First-principles data

Q: What does r²SCAN+rVV10 give for rubidium thallium selenide (RbTlSe3) (Cmc21)?
A: The effective electron mass in the a direction is 0.24 m_e, the me* along c is 0.55 m_e and the electron m* (∥ b) is 7.3 m_e.

Task: estimate the r²SCAN+U+rVV10 shifted to the HSE06 gap result for WICl3 (C2/m).
Answer: long-wavelength refractive index 2.30, ε∞ 5.27, refractive index n (λ = 589 nm) 2.26, long-wavelength birefringence 0.220, Δn(589 nm) 0.465 and E_onset (direct absorption, α = 1/μm) 1.32 eV